Simulation summary

La$_3$Ni$_2$Si$_2$ in Immm; r²SCAN; volume: 23.1 Å³/atom
CuFr$_2$S$_4$V in Fddd; r2SCAN+rVV10; volume: 29.5 Å³/atom
InP$_2$Pd$_7$Te$_2$ in I4/mmm; r²SCAN; volume: 18.5 Å³/atom
La2Pd4Sn3Sb in P-4m2; r²SCAN; volume: 22.9 Å³/atom
Cu$_6$Se$_2$Te in C2/c; r²SCAN; volume: 17.5 Å³/atom
La2MgNi4As3 in P-4m2; r²SCAN; volume: 17.2 Å³/atom
trifluoromethyl iodide in Cmce; r2SCAN+rVV10; volume: 19.6 Å³/atom
P$_2$S$_8$SrU in P4$_2$/mbc; r2SCAN+rVV10; volume: 24.2 Å³/atom
CuIr$_2$Y$_2$ in C2/c; r²SCAN; volume: 19.6 Å³/atom
Ag$_7$CaZn$_5$ in Imm2; r²SCAN; volume: 17.1 Å³/atom
Se$_2$SrTe in Pm; r2SCAN+rVV10; volume: 30.8 Å³/atom
Br$_6$CeIn$_2$Na in R3; r2SCAN+U; volume: 36.4 Å³/atom
Ag$_4$Al$_9$La$_{11}$ in Cmmm; r²SCAN; volume: 26.7 Å³/atom
K$_3$O$_6$PuSr$_2$ in C2/m; r²SCAN; volume: 17.4 Å³/atom
Cs3La2Br9 in R-3c; r2SCAN+rVV10; volume: 38.4 Å³/atom
C$_3$N$_3$Sn$_2$Ti$_8$ in P$\bar{3}$m1; r²SCAN; volume: 12.1 Å³/atom